DFT results

At the HSE06 level, the Be-vacancy pair (Be_{B}–V_{N}) in hexagonal BN (at the measured lattice, charge +1, spin 1/2, about Cs symmetry, nucleus: B with 2 N at 1.38 Å, with the most spin, mean of 2 alike) (remark: this charge is never the stable one; in a test radical the isotropic part was over 25% off the all-electron value) shows a smallest-magnitude principal value of the ¹¹B hyperfine tensor of 73.2 MHz, an intermediate-magnitude principal value of the ¹¹B hyperfine tensor of 75.9 MHz, a largest-magnitude principal value of the ¹¹B hyperfine tensor of 128 MHz and a core polarisation term of the ¹¹B isotropic HFCC of -21.0 MHz.